DFT results

Gd$_{3}$O$_{4}$ (Pmn2$_{1}$, no. 31)
functional: r²SCAN
ρ: 7.58 g cm⁻³
formation energy with respect to competing phases: 89 meV/atom
cohesive energy (E$_{coh}$): 6.80 eV atom⁻¹

NbPdZn2 (P4/mmm)
functional: r²SCAN
atomic volume: 14.9 Å³/atom

plumbous chloride (Fm-3m, no. 225)
functional: r²SCAN
net spin moment: 0.00 μ_B/atom

C3S2 (Cmce)
functional: r2SCAN+rVV10
atomic volume: 20.5 Å³/atom